Computed values

crystal, symmetry, case, theory, remark, result
rhombohedral bismuth telluride, -, uniaxial [11-20] strain of -1.5%, r2SCAN+D3(BJ), -, strain energy Es 1.281 meV/atom; σ_uniaxial (tensile > 0) -0.786 GPa
Al5AgNi4, "P4/mmm, #123", -, r2SCAN+rVV10, -, DOS near EF (about ±0.2 eV) 0.352 states/eV per atom
AlHg2AgS4, "I-42m, #121", -, r2SCAN+D4, -, enthalpy of formation -0.61 eV per atom
ZnCaO2, "R-3m, #166", -, DFT (LDA), -, atomic volume 15.1 A^3/atom
NdSF, "Cmme, #67", -, DFT-r2SCAN, doubtful: it includes the strain energy of another functional's geometry, enthalpy of formation -3.38 eV per atom
AlB2P2As, "Imm2, #44", -, DFT-PBEsol, -, Hill shear modulus 78.88 GPa; VRH Young's modulus 194.8 GPa; νH 0.235; Vickers hardness (empirical model) 11.91 GPa; longitudinal sound velocity vl (polycrystalline) 8.124 km s⁻¹; polycrystalline transverse sound velocity 4.784 km s⁻¹
AgYCaS3, "C2/m, #12", -, DFT-r2SCAN, -, enthalpy of formation -1.85 eV per atom
SrBaB2Se5, "P1, #1", -, DFT-PBEsol, -, polycrystalline transverse sound velocity 1.299 km s⁻¹; Debye temperature ΘD from the average sound velocity 140.5 K
SrSnPbTe3, Imm2, -, DFT-PBEsol, -, Debye temperature ΘD from the average sound velocity 186.2 K
GaAlLa2O6, "R-3, #148", -, DFT-HSE06, -, calculated Eg^dir 5.952 eV
AlIn3O6, "P-6m2, #187", -, DFT-HSE06, -, calculated bandgap 2.78 eV
GaFrO2, "I-42d, #122", -, PET-MAD-S 1.6+D3(BJ) (machine-learned potential), -, minimum optical phonon frequency ω_min at the Γ point (imaginary modes negative) -52.76 1/cm
AlSnY2C, "P4/mmm, #123", -, PET-OMat-S (machine-learned potential), -, enthalpy of formation -0.52 eV per atom
barium zincate, "Cmcm, #63", -, MACE-MPA-0 (machine-learned potential), -, enthalpy of formation -2.12 eV per atom
SnZnHfSc, "P4mm, #99", -, DFT-HSE06, -, DOS near EF (about ±0.2 eV) 0.766 states/eV per atom; mean carrier speed at the Fermi energy 3.490 10⁵ m/s
SnGeSb2Se5, "R3m, #160", -, LDA+SOC, -, DOS near EF (about ±0.2 eV) 0.101 states/eV per atom
AlTlS2, "I4/mcm, #140", -, DFT-PBEsol, -, calculated bandgap 0.00 eV
Zr2Se3Te, "P3m1, #156", same cell size and shape as Pt2Se3Te, r2SCAN+D3(BJ), -, DOS near EF (about ±0.2 eV) 0.189 states/eV per atom
Sn3Ni2, "P63/mmc, #194", -, HSEsol, -, calculated bandgap 0.00 eV
Al3Ga2N5, "R3m, #160", -, DFT-r2SCAN, -, enthalpy of formation -1.26 eV per atom
zirconium monogermanide, "P63/mmc, #194", -, DFT-HSE06, -, DOS near EF (about ±0.2 eV) 0.260 states/eV per atom; mean carrier speed at the Fermi energy 6.080 10⁵ m/s
CdGeIn4O8, "R3m, #160", -, DFT-r2SCAN, -, c13 88.05 GPa; c33 110.3 GPa; c44 17.75 GPa; νH 0.400; longitudinal sound velocity vl (polycrystalline) 4.695 km s⁻¹; polycrystalline transverse sound velocity 1.918 km s⁻¹
NaAgO2, C2/m, -, RPA@r2SCAN, -, enthalpy of formation -0.76 eV per atom
Ni2RhSc3, "P4/mmm, #123", -, vdW-DF2, -, bulk modulus 106 GPa
Ta5C2Ge2Sn, "R3m, #160", -, r2SCAN+SOC, -, enthalpy of formation 0.24 eV per atom
AgNiHf, "I4mm, #107", -, BEEF-vdW, -, calculated bandgap 0.00 eV
Pb2Cd2S3Te, Cm, +0.8% uniaxial strain along [010], PET-MAD-S 1.6 (machine-learned potential), without LO-TO splitting, highest phonon wavenumber at q = 0 (without LO–TO splitting) 236 1/cm
Sc2CaSe4, "I422, #97", -, PET-OMAD-S (machine-learned potential), doubtful: the cell is unstable against strain in DFT, c11 12.67 GPa; c12 54.88 GPa; c13 13.23 GPa; c33 117.6 GPa; c44 -17.39 GPa
Al3GaSb3As, "Pmm2, #25", -1.5% equibiaxial strain in (100), SevenNet-l3i5 (machine-learned potential), -, atomic volume 28.2 A^3/atom
Zr3SeTe5, P3m1, "+1.6% biaxial strain in the (0001) plane, other dimensions held", r2SCAN+rVV10, -, DOS near EF (about ±0.2 eV) 0.177 states/eV per atom
PdMnHf2, "Fm-3m, #225", -, DFT (LDA), -, atomic volume 15.9 A^3/atom
dicopper antimonide, "Fm-3m, #225", -, DFT (LDA), -, DOS near EF (about ±0.2 eV) 0.345 states/eV per atom; mean carrier speed at the Fermi energy 9.655 10⁵ m/s